Simulation summary

Task: estimate the DFT-PBE result for monoclinic AlTaO4 [#7].
Answer: smallest separation between any aluminum atom and another atom 1.840 Å

Task: estimate the DFT-PBEsol result for monoclinic AlPO4 [#4].
Answer: smallest separation between any aluminum atom and another atom 1.730 Å